First-principles data

compound & space group & system & method & remark & result \\
\hline
bixbyite In$_{2}$O$_{3}$ & - & complex of magnesium incorporated on the indium sublattice and nitrogen incorporated on the oxygen sublattice (Mg$_\text{In}$–N$_\text{O}$), charge +1, spin 1/2, on the In site with 6 O at a mean 2.19 Å, about C1 symmetry, nucleus: O with 1 N at 1.37 Å and 1 Mg at 2.12 Å, 1.37 Å from the atom with the most spin & HSE06 & - & p-orbital spin population in the atom's PAW sphere 0.189 electrons \\
tetragonal SrTiO$_{3}$ & - & silver incorporated on the titanium sublattice (Ag$_\text{Ti}$), charge -1, spin 1, about C1 symmetry, nucleus: Sr with 12 O at 2.60 to 2.98 Å, 3.37 Å from the atom with the most spin, mean of 4 alike & HSE06 & some of the distortion may be the host's own; the isotropic part lacks core polarization & isotropic ⁸⁷Sr hyperfine coupling constant 0.58 MHz; axial part (A∥ − A$_{iso}$)/2 of the ⁸⁷Sr hyperfine interaction -0.02 MHz \\
GaAl3P4 & P-43m & Au on Al's site, an ordered alloy, in the growth that favours it most, with chemical potentials relative to the elements of 0 eV for Au and -1.18 eV for Al & r2SCAN with HSE06 band edges & not converged with the cell's size; not checked against measurements & E$_{f}$(q = +2, E$_{F}$ = E$_{VBM}$) 1.93 eV \\
diffusion of the interstitial O along the coincidence interface of NiAl(110) with O-terminated α-quartz SiO2(0001) & - & matched at 15:8 surface cells, rotated by 30°, SiO2 strained by 2.9% and 0.8% & r2SCAN & this method missed its lab check; an idealized interface; some host atoms leave their sites in the lowest form & [001] migration barrier 2.03 eV; [1$\bar{1}$0] migration barrier 2.03 eV; minimum migration barrier over directions, relative to the bulk value 1.97 eV; migration barrier in the easiest direction minus the bulk's, plus the segregation energy -1.41 eV \\
Ge(110), with one H on each top Ge atom & - & etch step (*Ge)(*GeH)2GeCl + HCl(g) → (*GeH)2GeCl2 + *GeH (HCl breaking the Ge-Ge back bond), 1.36 nm² cell & r2SCAN+rVV10 & its k-points omit Γ, so the gap may be too wide & pre-reaction highest occupied energy level of the slab with respect to vacuum -5.20 eV; slab conduction band minimum (CBM) including surface states, relative to vacuum, before reaction -3.07 eV \\
θ-Al$_{2}$O$_{3}$ & - & complex of fluorine incorporated on the oxygen sublattice and fluorine incorporated on the oxygen sublattice (F$_\text{O}$–F$_\text{O}$), charge -1, spin 1/2, on the O site with 3 Al at a mean 1.83 Å and the O site with 3 Al at a mean 1.79 Å, about C1 symmetry, nucleus: F with 3 Al at 1.96 to 2.02 Å and 1 F at 2.14 Å, part of the defect, 1.98 Å from the atom with the most spin & PBEsol on HSE06 geometries & - & spin-up minus spin-down electron count in the atom's Voronoi cell 0.028 electrons \\
wurtzite AlN(0001) capacitor with short-circuited Pt(111) electrodes & - & 8 cation planes thick, fcc Pt strained to fit the film, abrupt single-domain model, with 1/3 N removed and 1/3 O added for each outermost cation at its top interface, polarized toward the top interface & r2SCAN+rVV10 & not checked against measurements; an electrode reconstructed & out-of-plane polarization change ΔP$_{z}$ from the layered hexagonal phase to the film-center structure at zero field 133.0 μC/cm²; D (mid-film) 131.1 μC/cm²; relative change in out-of-plane lattice spacing from bulk to film center at the same in-plane lattice -0.1 % \\
gas-phase reaction MoH2Cp2 + Si(OCH3)(OSiH3)3 → MoH(OSi(OSiH3)3)Cp2 + CH4 & - & second reactant: a molecular model of a methoxy group; surface modeled: silica & transition-state theory with Eckart tunneling on r2SCAN-D4//ωB97X-D3(BJ) & not checked against measurements & log₁₀ of the second-order rate constant (cm³ molecule⁻¹ s⁻¹) in the infinite-pressure limit at 100 °C -51.4; log₁₀ of the second-order rate constant (cm³ molecule⁻¹ s⁻¹) in the infinite-pressure limit at 200 °C -44.2; log₁₀ of the second-order rate constant (cm³ molecule⁻¹ s⁻¹) in the infinite-pressure limit at 300 °C -39.4; log₁₀ of the second-order rate constant (cm³ molecule⁻¹ s⁻¹) in the infinite-pressure limit at 400 °C -36.0 \\